r2SCAN meta-GGA predicts that Sr2ZrO4 [Pbam] (at 300 K) has a cubic forces at classical thermal displacements percent of harmonic of 16, a four phonon percent of heat carrying phonons scattering of 7 and a tunnelling percent of conductivity of 6.

r2SCAN meta-GGA predicts that MgAs2 [I4122] (at 600 K) has a cubic forces at classical thermal displacements percent of harmonic of 25, a four phonon percent of heat carrying phonons scattering of 15 and a tunnelling percent of conductivity of 4.

r²SCAN+U gives Y2NiMnO6 [P21/c] (at 300 K) a cubic forces at classical thermal displacements percent of harmonic of 14, a four phonon percent of heat carrying phonons scattering of 5 and a tunnelling percent of conductivity of 6.

r2SCAN meta-GGA predicts that BaSr₂In₆O₁₂ [P6̄, no. 174] (temperature: 300 K) has a cubic forces at classical thermal displacements percent of harmonic of 17, a four phonon percent of heat carrying phonons scattering of 7 and a tunnelling percent of conductivity of 10.